Simulation summary

formula; symmetry; case; method; result
Zr6ZnBi2; P-62m; -; DFT-r2SCAN; resistivity at 300 K of a square wire 8 nm wide in r2SCAN 29.1 μΩ cm
NiSc₃Si₃(20-1) slab; C2/m, monoclinic; non-spin-polarized; DFT-r2SCAN; work function 3.0 eV